Calculated properties

compound  symmetry  method  film k at 365 nm  index of refraction of the film at 365 nm
ordered Zr₀.₇₅Ti₀.₂₅N  R3̄m  r2SCAN, with independent particles  0.61  1.39
Mg₆Cu₁₆Si₇  Fm3̄m  r2SCAN, with independent particles  3.42  2.03
zirconium digermanide  Cmcm  r2SCAN, with independent particles  3.07  3.08
potassium manganese trichloride  Pnma  r2SCAN with the gap of HSE06, with independent particles  0.00  1.76
weberite-type Ba₂U₂O₇  -  r2SCAN with the gap of HSE06, with independent particles  0.00  2.04
bismuth scandium oxide  C2/c  r2SCAN with the gap of HSE06, with independent particles  0.00  2.51
ScIrGe  Pnma  r2SCAN, with independent particles  2.38  3.13
Ca₂Pt₆As₃  P6̄2m  r2SCAN, with independent particles  2.43  2.00
Tl₆Si₂O₇  P3̄  r2SCAN with the gap of HSE06, with independent particles  0.07  2.65
Zr4Pd2O  Fd-3m  r2SCAN, with independent particles  2.50  2.87
SmNi₂Sb₂  P4/nmm  r2SCAN, with independent particles  2.09  2.51
Bi₂NiO₆  P4₂/mnm  r2SCAN+U with the gap of HSE06, with independent particles  0.83  2.40
rubidium hexaboride  Pm3̄m  r2SCAN, with independent particles  0.74  2.18
Ba₃Cr₂MoO₉  P6₃/mmc  r2SCAN with the gap of HSE06, with independent particles  1.37  1.43
Cu₂HgSnTeS₃  Cm  r2SCAN, with independent particles  1.09  3.04
L21 GdAg₂In  -  r2SCAN, with independent particles  2.50  2.29
rock-salt lanthanum monoselenide  Fm3̄m  r2SCAN, with independent particles  0.33  1.82
SrRhCd₂  Cmcm  r2SCAN, with independent particles  2.33  1.23
Ca2Pt6Si  P63/mmc  r2SCAN, with independent particles  2.66  2.03
BaLa₃Te₄  Cmmm  r2SCAN+rVV10, with independent particles  0.61  2.83
Er₃TlN  Pm3̄m  r2SCAN, with independent particles  2.38  2.10
Sr2Rh4PtB4  Fmmm  r2SCAN, with independent particles  1.89  2.35
MnP-type WP  Pnma  r2SCAN, with independent particles  2.35  3.12
TaVO₄  I4₁md  r2SCAN+U with the gap of HSE06, with independent particles  0.37  2.24
MgAg₃In₃  R3̄  r2SCAN, with independent particles  3.32  1.28
Sr3WO6  P21/c  r2SCAN with the gap of HSE06, with independent particles  0.00  2.13
LuHfN₂  R3̄m  r2SCAN, with independent particles  0.58  2.12
RuIr₄  I4/m  r2SCAN, with independent particles  4.21  1.96
CrMnSi₂  P2₁  r2SCAN, with independent particles  2.16  2.81
Ta₂Ga₄C₅  R3̄m  r2SCAN, with independent particles  1.65  2.90
Ca₄Rh₅P₅  Cmcm  r2SCAN+rVV10, with independent particles  1.97  1.73
Ag₄CdIn  F4̄3m  r2SCAN, with independent particles  2.52  0.76